Calculations on Sb-doped m-HfO2 (P21/c), 18.8 cat% Sb, with 4.69% compensating O vacancies (fully relaxed Hf26Sb6O61 supercell, one special quasi-random structure) with r²SCAN+rVV10 (remark: not checked against measurements) yield an average high-frequency dielectric constant ε_∞ of 4.87. Calculations on t-HfO2:Mg (P42/nmc) with 6.25% Mg on the cation sublattice and 3.12% charge-compensating V_O on the O sublattice (epitaxially strained to the (001) plane of the polar phase at 0% biaxial strain, in its own lowest-energy orientation, single Hf30Mg2O62 SQS) with DFT-LDA (remark: not checked against measurements; the tetragonal cell is distorted, and is tetragonal only on average) yield an average high-frequency dielectric constant ε_∞ of 5.01. Calculations on Gd,Sc-codoped m-Hf0.5Zr0.5O2 (P21/c), 6.25% Gd and 6.25% Sc per cation site, compensating V_O on 3.12% of O sites (fully relaxed Hf14Zr14Gd2Sc2O62 supercell, one special quasi-random structure) with DFT-LDA (remark: not checked against measurements) yield an average high-frequency dielectric constant ε_∞ of 5.00. With r²SCAN+rVV10, we obtain for gadolinium- and gallium-doped Pca2_1 Hf0.5Zr0.5O2 with the two dopants on 3.12% and 3.12% of the cation sites respectively and 1.56% of the O sites vacant for charge compensation (fully relaxed Hf15Zr15GdGaO63 supercell, one special quasi-random structure) (remark: not checked against measurements) an average high-frequency dielectric constant ε_∞ of 4.84. Calculations on t-Hf0.5Zr0.5O2:Gd (P42/nmc) with 6.25% Gd on the cation sublattice and 1.56% charge-compensating V_O on the O sublattice (epitaxially strained to the (111) plane of the polar phase at -2% biaxial strain, in its own lowest-energy orientation, single Hf15Zr15Gd2O63 SQS) with DFT-LDA (remark: not checked against measurements; the tetragonal cell is distorted, and is tetragonal only on average) yield an average high-frequency dielectric constant ε_∞ of 5.27. With GGA-PBEsol, we obtain for polar orthorhombic (Pca21) Hf0.5Zr0.5O2 with Cd on 6.25% of the cation sites and compensating vacancies on 3.12% of the O sites (stress-free, one quasi-random Hf15Zr15Cd2O62 cell) (remark: not checked against measurements) an average high-frequency dielectric constant ε_∞ of 5.28. With r2SCAN meta-GGA, we obtain for tetragonal (P42/nmc) HfO2 doped with Mo on 6.25% of the cation sites and charge-compensating vacancies on 3.12% of the cation sites (fully relaxed Hf29Mo2O64 supercell, one special quasi-random structure) (remark: not checked against measurements; the tetragonal cell is distorted, and is tetragonal only on average) an average high-frequency dielectric constant ε_∞ of 4.82. Calculations on lanthanum- and gallium-doped Pca2_1 Hf0.5Zr0.5O2 with the two dopants on 3.12% and 3.12% of the cation sites respectively and 1.56% of the O sites vacant for charge compensation (fully relaxed Hf15Zr15LaGaO63 supercell, one special quasi-random structure) with GGA-PBEsol (remark: not checked against measurements) yield an average high-frequency dielectric constant ε_∞ of 5.31. Calculations on Ti-doped monoclinic Hf0.5Zr0.5O2 (P21/c) with 25% of cation sites substituted (fully relaxed Hf12Zr12Ti8O64 supercell, one special quasi-random structure) with HSE06 hybrid DFT (remark: not checked against measurements) yield an average high-frequency dielectric constant ε_∞ of 4.71. Calculations on Ce-substituted Pca2₁ ZrO2, 9.38% of cation sites (fully relaxed Zr29Ce3O64 supercell, one special quasi-random structure) with GGA-PBEsol (remark: not checked against measurements) yield an average high-frequency dielectric constant ε_∞ of 5.75. Calculations on Eu-doped m-HfO2 (P21/c), 12.5 cat% Eu, with 3.12% compensating O vacancies (fully relaxed Hf28Eu4O62 supercell, one special quasi-random structure) with GGA-PBEsol (remark: not checked against measurements) yield an average high-frequency dielectric constant ε_∞ of 4.85. With GGA-PBEsol, we obtain for t-HfO2:Mg (P42/nmc) with 3.12% Mg on the cation sublattice and 1.56% charge-compensating V_O on the O sublattice (epitaxially strained to the (111) plane of the polar phase at -1% biaxial strain, in its own lowest-energy orientation, single Hf31MgO63 SQS) (remark: not checked against measurements; the tetragonal cell is distorted, and is tetragonal only on average) an average high-frequency dielectric constant ε_∞ of 5.08.